Calculated properties

r²SCAN predicts that InZn$_2$AsN$_4$ in Pc has a bulk modulus B of 160 GPa. r²SCAN gives Mn$_4$NaN$_4$ in I4/m a net magnetization of 0.00 μB/atom. r²SCAN+rVV10 predicts that HfSr$_2$S$_3$ in P6$_3$/mmc has an E$_{form}$ of -2.01 eV per atom. r²SCAN predicts that MnW$_4$Si$_2$ in I4/mcm has a largest atom-resolved magnetic moment of 2.61 μB, a net magnetization of 0.00 T, an absolute value of the spin polarization at E$_F$ of 0.00 % and an E(lowest non-FM order) − E(FM) of -40 meV per magnetic atom.